DFT results

PBEsol on HSE06 geometries run on wurtzite ZnO (space group P6₃mc), point defect Pb_Zn, charge +1, spin 1/2, about C3v symmetry, nucleus: Zn with 4 O at 1.94 to 2.00 Å, 3.34 Å from the atom with the most spin, mean of 6 alike finished: quadrupole coupling eQVzz/h of ⁶⁷Zn = 9.14 MHz, net spin on the atom (in its Voronoi cell) = 0.003 electrons
PBEsol on HSE06 geometries run on α-Al₂O₃ (space group R-3c), Hf_Al–Zn_Al center, charge +1, spin 1/2, about C1 symmetry, nucleus: Zn with 6 O at 1.91 to 2.19 Å, part of the defect, 1.95 Å from the atom with the most spin (remark: HSE06, which gave the structure, may spread the hole too far) finished: quadrupole coupling eQVzz/h of ⁶⁷Zn = 29.8 MHz, net spin on the atom (in its Voronoi cell) = 0.117 electrons
HSE run on InGaZnO₄ (space group P2/m), v_O–v_O center, Ga and Zn ordered in rows, charge +1, spin 1/2, on the O site with 3 In and 1 Zn at a mean 2.12 Å and the O site with 3 In and 1 Zn at a mean 2.12 Å, about C2h symmetry, nucleus: Zn with 4 O at 1.93 to 2.17 Å, 3.75 Å from the atom with the most spin, mean of 2 alike (remark: this charge is never the stable one) finished: quadrupole coupling eQVzz/h of ⁶⁷Zn = 31.5 MHz, field-gradient asymmetry η = 0.07, net spin on the atom (in its Voronoi cell) = 0.074 electrons, net s spin on the atom (in its PAW sphere) = 0.004 electrons, net p spin on the atom (in its PAW sphere) = 0.007 electrons, net d spin on the atom (in its PAW sphere) = 0.005 electrons